{"compound": "ScZrS", "space_group": "P4/nmm", "system": "(100) face, 5.4 Å film", "method": "HSE06", "density of states within about 0.2 eV of the Fermi level [states/eV per atom]": 0.541}
{"compound": "Ti4AuIn3", "space_group": "P4/mmm", "system": "(110) face, 10.4 Å film", "method": "LDA", "remark": "doubtful: it includes the strain energy of another functional's geometry", "surface energy [J/m²]": 1.7}
{"compound": "BaPt4B4", "space_group": "I4/m", "system": "(001) face, 7.0 Å film", "method": "HISS", "calculated band gap [eV]": 0.0}
{"compound": "Ir21AlCd2", "space_group": "Immm", "method": "PET-MAD-S 1.6 (machine-learned potential)", "volume [Å³ per atom]": 14}
{"compound": "TaSi2", "space_group": "P3_112", "method": "r²SCAN", "density of states within about 0.4 eV of the Fermi level [states/eV per atom]": 0.284}
{"compound": "CaRuRhC2", "space_group": "I-4m2", "method": "HSE06", "remark": "doubtful: it includes the strain energy of another functional's geometry", "formation energy [eV per atom]": 0.1}
{"compound": "Li2Ba2ZrS5", "space_group": "C2/m", "method": "rVV10", "hole mass (harmonic mean over directions) [m_e]": 0.647}
{"compound": "YAlSi2", "space_group": "P-3m1", "system": "(10-11) face, 13.5 Å film", "method": "r²SCAN", "surface energy [J/m²]": 1.4}
{"compound": "PrNi2Ge2", "space_group": "I4/mmm", "system": "La_Pr, 1 in 5", "method": "PBEsol", "spin polarisation near the Fermi level [%]": 51.47, "net spin moment of the cell [μB]": 8.047, "largest spin moment on one atom [μB]": 1.965}
{"compound": "Mo3Al8", "space_group": "C2/m", "method": "v2-sregTM", "density of states within about 0.4 eV of the Fermi level [states/eV per atom]": 0.189}
{"compound": "Sr2SnO2S2", "space_group": "C2/m", "method": "HSE06", "volume [Å³ per atom]": 20}
{"compound": "bcc V", "system": "(111) face, 12.0 Å film", "method": "PBEsol", "surface energy [J/m²]": 3.0, "experiment": "V (bcc, Im-3m): mean surface energy 2.5 J/m²"}
{"compound": "Ca4N2BrI", "space_group": "R-3m", "method": "PET-MAD-S 1.6 (machine-learned potential)", "volume [Å³ per atom]": 22}
{"compound": "Ti2ZnN", "space_group": "P6_3/mmc", "system": "Pb_Ti, 1 in 16", "method": "r²SCAN", "density of states within about 0.4 eV of the Fermi level [states/eV per atom]": 0.460}
{"compound": "Sr2Rh4Sn3Sb", "space_group": "C222", "system": "Al_Sn (5-fold site), 1 in 9", "method": "LDA", "density of states within about 0.4 eV of the Fermi level [states/eV per atom]": 0.560}
{"compound": "BaLaTe2", "space_group": "R-3m", "system": "(11-20) face, 7.0 Å film", "method": "r²SCAN", "calculated band gap [eV]": 0.0}
{"compound": "Nb5S4", "space_group": "I4/m", "method": "r²SCAN", "lattice constant a [Å]": 9.664, "lattice constant c [Å]": 3.333, "density [g/cm³]": 6.324, "mean distance to the nearest neighbour [Å]": 2.517, "shortest distance between two atoms [Å]": 2.494}
{"compound": "BiInO3", "space_group": "Pna21", "system": "(010) surface, 11.3 Å film", "method": "HSE06", "calculated band gap [eV]": 3.7}
{"compound": "Hf3Nb3Sn2", "space_group": "R-3", "method": "PBEsol", "density of states within about 0.4 eV of the Fermi level [states/eV per atom]": 1.054}
{"compound": "MgVSiO5", "space_group": "Cc", "method": "SCAN", "calculated widest gap near the Fermi level [eV]": 1.275, "calculated gap between filled and empty levels [eV]": 0.919}
{"compound": "Y4CoCu3", "space_group": "Pmm2", "system": "Mn substituting for Co, 1 in 4", "method": "r2SCAN+rVV10", "density of states within about 0.4 eV of the Fermi level [states/eV per atom]": 0.785, "spin polarisation near the Fermi level [%]": -12.40, "net spin moment of the cell [μB]": 4.345, "largest spin moment on one atom [μB]": 3.850}
{"compound": "Y5CS5", "space_group": "C2/m", "method": "PET-OMat-S (machine-learned potential)", "volume [Å³ per atom]": 22}
{"compound": "VCl3", "space_group": "C2/m", "system": "sheet, 1 layer", "method": "HSE06+D3(BJ)", "remark": "doubtful: it includes the strain energy of another functional's geometry", "formation energy [eV per atom]": -1.6}
{"compound": "stannite Cu2HgGeS4", "space_group": "I-42m", "system": "Te_S, 1 in 16", "method": "HSE12s", "calculated widest gap near the Fermi level [eV]": 1.160, "calculated gap between filled and empty levels [eV]": 1.160, "experiment": "undoped Cu2HgGeS4 (high-temperature orthorhombic, Pmn21): band gap 1.6 eV"}